Calculated properties

mTASK predicts that BePb3S4 [I-42m] has a calculated smallest valence-to-conduction band gap at the same k-point of 1.643 eV.
rev-vdW-DF2 predicts that InTeBr [C2/m] has a calculated smallest valence-to-conduction band gap at the same k-point of 1.127 eV.
GW (G0W0 from HSE06) predicts that Zn2PbSe4 [I-4] has a calculated smallest valence-to-conduction band gap at the same k-point of 1.079 eV.
HSE06 predicts that In2AlP2As [Cm] has a calculated smallest valence-to-conduction band gap at the same k-point of 1.706 eV and a hole effective mass (harmonic mean over directions) of 0.229 m₀.